DFT results

Formula  Symmetry  System  Method  Result
Ti₂Hf₃Se₁₀  #164  Cl-for-Se substitution (site 3 of 5), 1 out of 30  r²SCAN+D3(BJ)  a-axis lattice constant 3.666 Å; lattice constant c 30.67 Å; mean distance between the dopant and its 3 nearest neighbours 2.667 Å; change in average atomic volume -0.509 %
SnGe₂  #63  (001) slab, film thickness: 3.4 Å, termination: H  DFT (r2SCAN)  centre-to-centre vertical distance between the film's highest and lowest atoms other than hydrogen 0.955 Å; shortest distance between non-H atoms 2.443 Å
Al₅CoIr₄  #123  (110) slab, 8.4 Å slab  HSE12s  calculated band-gap energy 0.00 eV
Hf₄C₃N  #123  (110) slab, 4.6 Å slab  rev-vdW-DF2  workfunction 3.10 eV
GaAl4N5  I-4  (100) surface, 10.4 Å film  hybrid DFT (HSE06)  E_vac − E_VBM 6.50 eV
K2NiF4-type calcium orthosilicate  #139  (100) slab, 7.1 Å slab  DFT (r2SCAN)  E_vac − E_VBM 4.20 eV
Sn₂CuAu₇Ag  #8  -  hybrid DFT (HSE06)  density of states N(E) averaged over approximately E_F ± 0.4 eV 0.265 states/eV per atom
Ag₃Cu₂Ni₆Ir  #71  -  DFT-PBEsol  volume 12.4 Å³/atom